Simulation summary

Formula & Space group & Theory & Magnetic moment [μB per atom] \\
\hline
InNbO3 & R-3 & vdW-DF-cx & 0.0 \\